Simulation summary

* bare Si(100), with buckled dimers (p(2×2)), etch step CH3F(g) → CH3 (on 1 Si) + F (on 1 Si) (CH3F breaking its C-F bond), 1.18 nm² cell: rev-vdW-DF2//r²SCAN+rVV10 (remark: not checked against measurements) ΔE‡ relative to the adsorbed state 0.14 eV, transition-state energy relative to the separated reactants -0.25 eV, reverse activation barrier, Ea,rev 3.22 eV, overall barrier height, max(Ej − Ei) for state j after state i 0.14 eV
* cubic metallic rhodium in Fm-3m, interstitial Cl atom (Cl(i)): PBEsol + defect scattering theory dρ_0/dc (c → 0) 4.69 μΩ cm per at.%
* zircon-type ZrSiO4, substitutional Y impurity at the Zr site (Y(Zr)), charge-state-specific ground-state geometry: DFT-HSE06 (remark: the supercell may bias an open shell's anisotropy; not checked against measurements) ε(+1/0) − E_VBM at ΔV/V = -1.5% (hydrostatic) 0.065 eV, ε(+1/0) − E_VBM at ΔV/V = +1.5% (hydrostatic) 0.089 eV, (+1/0) charge transition level above the VBM at -2% biaxial strain in the (001) plane 0.056 eV, (+1/0) charge transition level above the VBM at +2% biaxial strain in the (001) plane 0.116 eV, CTL (+1/0) from the valence band edge at -1% strain, [100] uniaxial loading, most favourable orientation 0.073 eV, CTL (+1/0) from the valence band edge at +1% strain, [100] uniaxial loading, most favourable orientation 0.095 eV
* gas-phase reaction Ge(NEt2)4 + H2O → Ge(NEt2)3(OH) + HNEt2: ωB97M(2)//PBE0-D3(BJ) (remark: not checked against measurements) enthalpy of reaction at 298 K -27.1 kJ mol⁻¹
* α-quartz SiO2(0001) with 9.7 F per nm², band of the Si-F stretch of F bonded to Si (the higher in wavenumber of 2 such; one mode per cell), 1.4 nm² supercell: DFT-PBEsol (remark: not checked against measurements) integrated IR absorption intensity per cell, polarised along the surface normal 440 km/mol
* SiC in P63mc, stacking fault (5,2) on (0001), 4H polytype, Zhdanov numbers counted towards the Si face, repeated every 48 Å: DFT-r2SCAN (remark: not checked against measurements) theoretical BGN 0.565 eV, valence-band offset relative to the perfect crystal (positive when the edge is higher) 0.025 eV, conduction band minimum relative to that of the pristine bulk -0.540 eV
* the reaction cyclo[C(CH3)CH2CH2CH2CH2]* → cyclo[C(CH3)CH2CH2CH2CH]* + H* on Ir(111): harmonic transition-state theory on rev-vdW-DF2 (remark: this method missed its lab check on barriers) log₁₀ of the forward rate constant kf (s⁻¹) at 200 °C 9.8, log₁₀ of the forward rate constant kf (s⁻¹) at 300 °C 10.4, log₁₀ of the forward rate constant kf (s⁻¹) at 400 °C 10.8, log10 of the site-normalized backward rate constant in s⁻¹ at unit coverages, 300 °C 6.0
* C2H6(ads) → 2 CH3(ads) on NiSi2(111) with Si termination: optB88-vdW//rev-vdW-DF2 (remark: the same calculation in rev-vdW-DF2 missed its lab check) activation energy from the adsorbed reactant 2.18 eV, Ea,app (from the gas-phase reactant) 1.92 eV
* amorphous InGaZnO4, reaction Ga-O + HF → Ga-F + H-O of one molecule with one Ga-O bond, at one 1.91 Å bond picked for a low transition state, with the attacked Ga bonded to 5 O, and the leaving O to 2 Ga and 1 In at angles of 104° and 105° to the bond, in the product: r²SCAN+rVV10 (remark: a learned potential made the glass; other bonds change too; the molecule falls apart with no barrier) partial charge of the attacked gallium from Bader analysis 1.94 e, q_Bader(leaving O) -1.32 e, QTAIM charge of the molecule's F atom -0.80 e, QTAIM charge of the transferred H atom 0.68 e
* the gas-phase dissociative electron attachment e⁻ + CClI2 → CClI + I⁻: r²SCAN-D4//ωB97X-D3(BJ) (remark: not checked against measurements) Eth (thermochemical, 0 K) -1.10 eV
* protolytic elimination of HF from TaF5 + N2H4 to form Ta(NH2NH)F4 in the gas phase: r²SCAN-D4//ωB97X-D3(BJ) (remark: the same calculation in ωB97M-V missed its lab check on transition metals' reaction enthalpies) ΔH_rxn at 298 K 31.0 kJ mol⁻¹
* amorphous In-Ga-Zn oxide (In:Ga:Zn = 2:3:1), Ga atom (bonded to 4 O at 1.83 to 1.90 Å), defect-free, quenched sample 2: LAK on r²SCAN geometries (remark: such values missed their lab check; a learned potential made the glass) gallium-71 quadrupolar coupling C_Q 10.9 MHz
* O at an interstitial site in a-Ga2O3, site that at defect charge 0 hosts a peroxo group, with two O–Ga bonds of 1.86 and 2.16 Å from one O and two of 1.90 and 2.16 Å from the other: DD-PBE0 (remark: a learned potential made the glass; not checked against measurements, and a related check on crystals missed; a single hole may be bound too weakly; one site in one model) correlation energy U -1.40 eV
* an isolated pair of neutral Ti and Ir atoms, lowest electronic state found: scalar-relativistic r²SCAN ε_HOMO(R = 1.3 Å) -3.19 eV, ε_HOMO(R = 1.4 Å) -3.31 eV, ε_HOMO(R = 1.5 Å) -3.42 eV, ε_HOMO(R = 1.6 Å) -3.49 eV, ε_HOMO(R = 1.8 Å) -3.57 eV
* gaseous methoxo(methyl)bis(methylcyclopentadienyl)hafnium (Hf(MeCp)2Me(OMe)), C atom (bonded to H, 2 C and Hf; C-C 1.42 Å, C-Hf 2.50 Å; one of 4 alike), isolated molecule: PBEsol ΔSCF on r²SCAN+rVV10 geometries (remark: its lab check passed, but lacked some of these elements) C 1s core-electron binding energy (CEBE) relative to vacuum after calibration to a single measured line 289.86 eV, C 1s chemical shift referenced to the carbon atom bonded to 4 H in the free CH4 molecule -0.98 eV
* β-trisilicon tetranitride, substitutional As impurity at the N site (As(N)), N site in a shell of 3 Si, mean radius 1.73 Å, charge states +2 and +1 with net moments of 0 μB and 1 μB respectively: DD-r²SCAN (remark: one charge is never the lowest (negative U); such values missed their lab check) structural relaxation energy of the q = +2 state from the atomic positions of the q = +1 state 1.33 eV, dimensionless Huang–Rhys coupling constant S for the defect relaxing in charge state +2 from its charge +1 geometry 30, 1D effective phonon energy ħΩ, charge +2, +2/+1 CCD 39 meV, structural relaxation energy of the q = +1 state from the atomic positions of the q = +2 state 1.97 eV, dimensionless Huang–Rhys coupling constant S for the defect relaxing in charge state +1 from its charge +2 geometry 75, 1D effective phonon energy ħΩ, charge +1, +2/+1 CCD 24 meV